Calculated properties

At the r2SCAN+rVV10 level, isolated H2O molecule on an unsupported h-BN monolayer containing a 13-atom pore (three rings around one B) with one H on each of the 9 rim atoms (at the transition state for passing through) (remark: within the noise) shows a harmonic wavenumber of guest mode 6 in descending order of frequency (sheet held fixed) of 91 cm⁻¹, a harmonic wavenumber of guest mode 7 in descending order of frequency (sheet held fixed) of 47 cm⁻¹ and a harmonic wavenumber of the guest with the sheet held still (8th highest mode, negative if imaginary) of -34 cm-1. At the r2SCAN+rVV10 level, 1H-MoS2 monolayer (free-standing) with one upper-face S replaced by O, plus one He atom (at the transition state for passing through) shows a maximum guest harmonic frequency in the rigid-sheet approximation of 816 cm⁻¹, a 2nd highest guest harmonic frequency in the rigid-sheet approximation of 784 cm⁻¹ and a real wavenumber along the path with the sheet held still of 211 cm-1. According to r2SCAN+rVV10, one Cl atom on free-standing monolayer h-BN, four-atom hole around one B (that B and its three neighbours removed) (where it lands) has a maximum guest harmonic frequency in the rigid-sheet approximation of 332 cm⁻¹ and a 2nd highest guest harmonic frequency in the rigid-sheet approximation of 150 cm⁻¹.